DFT results

## four-coordinate vacancy with one Y neighbor in the polar phase of HfO₂ at a relative chemical potential Δμ(O) of −4.15 eV
VASP (PBEsol, Makov-Payne) results
remark: Fermi level 2 eV below the conduction edge
energy cost of forming the defect: 1.69 eV